Computed values

When the initial uptake of (2,4-dimethylpentadienyl)(ethylcyclopentadienyl)ruthenium with no inhibitor on bare W(110) vs. a-SiO₂ (4.1 OH/nm²) (under 10 Pa of precursor) is calculated with transition-state theory on r2SCAN+rVV10 (no better than guessing on published processes) (remark: this method missed its lab check on sticking probabilities; first steps on ideal surfaces, not a film's selectivity; one patch of a glass that a learned potential made; the limits are for a further step that takes 1 s or no time; the slab has a lower form; this approach missed its lab check on selectivity; uptake on SiO2 is rough; uptake on W(110) may be too high), the lower limit of log_10[R_uptake(W(110))/R_uptake(SiO₂)] at 150 °C is 0.0 and the upper end of the range of log10(rate on W(110) / rate on SiO₂) for uptake at 150 °C is 7.8.